orthorhombic Lu₂SeO₅ (Aem2)
functional: HSE06+D3(BJ)
volume: 13.5 Å³ per atom